* NaLa₃CdO₆ (space group R-3c), elements: metals: r2SCAN lowest antisite pair formation energy 0.34 eV
* Ba₂Sb (space group I4/mmm): r2SCAN+rVV10 ρ_calc 5.15 g cm⁻³, signed distance to the hull of all other phases (positive above) 22 meV/atom, cohesive energy 3.52 eV per atom, electronic DOS g(EF) 0.45 per eV per atom [measured: density 5.23 g/cm³ (La2Sb type, X-ray diffraction)]
* La₂BiO₂ (112) (space group Cmce): r2SCAN surface energy γ 0.78 J/m²
* NiPd₂Te₃Se₃ (space group P31m): r2SCAN+rVV10 exfoliation energy 39.4 meV/Å², exfoliation energy without dispersion correction 18.4 meV/Å²
* CsPr₃Ru₆Ir₂Si₆Sb₂ (space group P-4m2): r2SCAN (remark: 4f levels left out) theoretical band-gap energy 0.00 eV
* ordered Co₃Ge₀.₅Si₀.₅ (001) (space group Pmmn), slab: large: r2SCAN meta-GGA (r2SCAN) adsorption energy for *O 0.12 eV
* BiSn₄V₁₅O₄₈ (space group P1): r2SCAN magnetic moment per atom 0.00 μ_B/atom
* Cu₂BeGeS₄ (space group I-42m): r2SCAN+rVV10 mean atomic volume 17.0 Å3/atom